When hydrolytic cleavage of the silicon–carbon bond in Si(OH)3-CH2SiH3 (a molecular model for SiC or SiCO) by H3O⁺ in aqueous acid (3 further explicit waters, etchant at 1 mol/L, dissociative path) is calculated with ωB97M-V/SMD//B3LYP-D4 (remark: this method missed its lab check; probably too high, as the hydronium must stay beside the bond), the G(reactant complex) − G(separated reactants) at 25 °C is 28.9 kJ/mol, the ΔG(TS1) vs. separated reactants (H transfer, 25 °C) is 164.3 kJ/mol, the Gibbs energy at 25 °C of intermediate 1 (bond not yet cleaved) with respect to the infinitely separated reactants is 141.6 kJ/mol, the G_rel(TS2) at 25 °C (Si–C bond rupture and H transfer, separated reactants = 0) is 150.1 kJ/mol, the Gibbs free energy of the second intermediate (bond cleaved, nothing in its place) relative to the separated reactants at 25 °C is 137.4 kJ/mol and the Gibbs energy of the third intermediate relative to the separated reactants (with the bond broken and nothing in its place, 25 °C) is 119.2 kJ/mol. When one impact of a neutral 5 eV H atom on single-layer MoS2 nanosheet (incident along the normal, aimed at a point 0.1 Å from the highest Mo atom, on a line that passes 1.77 Å from S at the top and 1.80 Å from S at the top, slab at 0 K, depths below the host's highest atom, negative above it) is calculated with r2SCAN molecular dynamics (remark: one trajectory, not a mean), the distance from the projectile to the nearest atom at 0.3 fs is 2.99 Å, the distance from the projectile to the nearest atom at 2.3 fs is 2.51 Å, the distance from the projectile to the nearest atom at 4.4 fs is 2.11 Å, the distance from the projectile to the nearest atom at 6.4 fs is 1.84 Å, the distance from the projectile to the nearest atom at 8.6 fs is 1.46 Å and the distance from the projectile to the nearest atom at 10.4 fs is 1.12 Å. We ran PBEsol ΔSCF on r2SCAN geometries on Mg at the Zn position (MgZn) in B4 zinc monoxide (charge 0, atom: O with 1 Mg at 1.95 Å and 3 Zn at 1.97 to 1.98 Å, 2.0 Å from the defect) (remark: such values missed their lab check) and found that its O 1s XPS chemical shift relative to the defect-free host is -0.10 eV. We ran GGA-PBEsol on orthorhombic V3GeC in Cmcm (r2SCAN structure, axes a < c < b) and found that its ρλ along the a axis at constant λ is 20.5 ×10⁻¹⁶ Ω m², its ρ₀λ product along b (constant mean free path approximation) is 19.7 ×10⁻¹⁶ Ω m², its ρ₀λ product along c (constant mean free path approximation) is 9.44 ×10⁻¹⁶ Ω m² and its resistivity times electron mean free path (same λ for all states, from the directional mean of the conductivity) is 14.6 ×10⁻¹⁶ Ω m². When the reaction RuO(Cp)* → Ru(Cp)* + O* on Ru(0001) is calculated with optB88-vdW//rev-vdW-DF2 (remark: this method puts whole depositions too far uphill), the ΔrE for separately adsorbed species is -0.67 eV. When F at the C position next to a vacancy on the C sublattice (FC–VC) in 4H-carborundum in P63mc (4H polytype, charge +2, spin 1/2, on the quasi-cubic site of C and the quasi-cubic site of C, about C1 symmetry, nucleus: Si with 3 C at 1.87 to 1.90 Å and 1 Si at 2.65 Å, with the most spin) is calculated with DD-PBE0 on HSE06 geometries (remark: the isotropic part lacks core polarization), the isotropic HFCC of ²⁹Si is -236 MHz and the ²⁹Si anisotropic hyperfine parameter b (with A∥ = a + 2b) is -32.9 MHz. We ran RPBE on rescaled PBEsol geometries on the Cd solute atom at the (100) surface of cubic nickel (Ni) in Fm-3m (unreconstructed, with the step along [011], on the vicinal (9 -1 1) surface with terraces 11.0 Å wide, one Cd per 7.3 Å of step, with Cd in place of a step-edge Ni atom) and found that its Cd site moment, m(Cd) is 0.0 μB. When an O atom (bonded to 1 In and 2 Ga; 3.98 Å from the defect) at interstitial H (charge -1; as a hydroxyl; nearest metals Zn at 2.1 Å, Ga at 2.3 Å, Ga at 2.5 Å, In at 2.9 Å and In at 3.2 Å) in amorphous InGaZnO4 (cooled at 270 K/ps) is calculated with r²SCAN (remark: not checked against measurements; a learned potential made the glass; metals trap two of the electrons, and in HSE06 such forms are almost never as stable as charge +1; includes a lasting rearrangement of the glass; without the cell's charged background, about 0.2 eV higher per unit of positive charge; with the core hole its sign may differ), the initial-state O 1s core-level binding energy shift relative to the O average in the defect-free film is -0.26 eV and the initial-state contribution to the O 1s binding energy shift, referenced to the same atom with no defect present is -0.19 eV. When interstitial I in CuAl2 in I4/mcm (under 1 bar of I2, if no compound forms) is calculated with r2SCAN+rVV10 on rescaled r2SCAN geometries (remark: not checked against measurements; the small cell strains the interstitial, raising its energy), the log10 of the iodine solubility (atoms per host atom) at 100 °C is -64.7, the log10 of the iodine solubility (atoms per host atom) at 400 °C is -37.7 and the log10 of the iodine solubility (atoms per host atom) at 800 °C is -25.2. We ran PBE0-D3(BJ) on gaseous [GeCl2]2 and found that its electric dipole moment is 1.14 D, its E(HOMO) is -7.93 eV, its theoretical HOMO-LUMO energy gap is 5.69 eV, its ZPE is 14.1 kJ/mol, its S⦵(298 K) is 428 J/(mol K) and its harmonic vibrational frequency of the most intense IR band is 247 cm⁻¹. When a shorted capacitor of polar (Pca21) Hf0.5Zr0.5O2 (001) between RhAl(110) electrodes (8 cation planes thick, ordered alloy, CsCl-type RhAl strained to fit the film, abrupt single-domain model, polarization counted from cubic fluorite, polarized from bottom to top, with one O vacancy in the outermost layer at the top interface, one per 79 Å², neutral cell, planes counted from the interface that the polarization points away from) is calculated with r2SCAN+rVV10 (remark: not checked against measurements), the electronic density of states D(EF) in cation layer 1 is 0.043 per eV per cation, the electronic density of states D(EF) in cation layer 2 is 0.0020 per eV per cation, the electronic density of states D(EF) in cation layer 3 is 0.00017 per eV per cation, the electronic density of states D(EF) in cation layer 4 is 1.6e-05 per eV per cation, the electronic density of states D(EF) in cation layer 5 is 3e-05 per eV per cation and the electronic density of states D(EF) in cation layer 6 is 0.00032 per eV per cation. We ran r²SCAN on a Zn atom (bonded to 4 O; to 5 O without the defect; 3.01 Å from the defect) at interstitial H (charge -1; as H on metal; nearest metals Zn at 1.7 Å, Zn at 1.7 Å, In at 2.6 Å, Zn at 2.8 Å and Zn at 3.0 Å) in a-InZnO (In:Zn = 1:3) (remark: such values missed their lab check; a learned potential made the glass; usually not the lowest form at this charge; includes a lasting rearrangement of the glass) and found that its ⁶⁷Zn NMR quadrupolar coupling parameter C_Q is 30.5 MHz and its asymmetry parameter of the nuclear quadrupole interaction is 0.17.